In2AlGaN2Sb2 in Pm, No. 6 by DFT-PBEsol → heat of formation -0.05 eV atom⁻¹
Al5NP3Sb in Cm by LAK (remark: doubtful: it includes the strain energy of another functional's geometry) → heat of formation -0.58 eV atom⁻¹
SrMg2La in P4/mmm, No. 123 by hybrid DFT (HSE06) (remark: doubtful: it includes the strain energy of another functional's geometry) → heat of formation -0.09 eV atom⁻¹
KBaSb in F-43m, No. 216 by RPA@r2SCAN → heat of formation -0.92 eV atom⁻¹
CaSnTi2O6 in Amm2 by DFT-PBEsol → heat of formation -2.84 eV atom⁻¹
CaYZn2Ge2 in P-3m1, No. 164 by hybrid DFT (HSE06) → heat of formation -0.63 eV atom⁻¹
InTaF6 in R-3m, No. 166 by DFT-PBEsol → heat of formation -2.89 eV atom⁻¹
InSc2Hf in P4/mmm, No. 123 by DFT-PBEsol → heat of formation -0.26 eV atom⁻¹
TaVCr4Ga2 in I4/mmm, No. 139 by MACE-MPA-0 (machine-learned potential) → heat of formation -0.02 eV atom⁻¹
PtCoSi in F-43m, No. 216 by DFT (r2SCAN) → heat of formation -0.50 eV atom⁻¹
CsRbK2ZnAs2 in R3m by r2SCAN+D4 (remark: doubtful: it includes the strain energy of another functional's geometry) → heat of formation -0.54 eV atom⁻¹
Ga2Al5As2Sb5 in R3m, No. 160 by DFT (r2SCAN) → heat of formation -0.32 eV atom⁻¹